Calculated properties

1. isolated Al adatom at an Mg-alloyed B-type step edge on Al(111) (Mg in alternate edge sites): transition-state theory on PBEsol with r2SCAN+rVV10's prefactor (remark: the same calculation in r2SCAN+rVV10 missed its lab check on barriers; the added element's arrangement is assumed; the prefactor is assumed, and may be tenfold off; only a scale, as the barrier is under 3 kT) single-path rate of adatom descent at the step via atomic exchange at 25 °C 1.6e+12 s⁻¹, single-path rate of adatom descent at the step via atomic exchange at 100 °C 1.7e+12 s⁻¹, single-path rate of adatom descent at the step via atomic exchange at 250 °C 1.8e+12 s⁻¹, single-path rate of adatom descent at the step via atomic exchange at 400 °C 1.9e+12 s⁻¹
2. a single Ru adatom at a B step (with a triangular microfacet) of Ag(111): transition-state theory on PBEsol with r2SCAN+rVV10's prefactor (remark: the same calculation in r2SCAN+rVV10 missed its lab check on barriers; the adatom is metastable, as it's lower once it enters or rearranges the surface; the prefactor is assumed, and may be tenfold off; only a scale, as the barrier is under 3 kT) single-path rate of adatom descent at the step via atomic exchange at 25 °C 1.5e+12 s⁻¹, single-path rate of adatom descent at the step via atomic exchange at 100 °C 1.6e+12 s⁻¹, single-path rate of adatom descent at the step via atomic exchange at 250 °C 1.6e+12 s⁻¹, single-path rate of adatom descent at the step via atomic exchange at 400 °C 1.6e+12 s⁻¹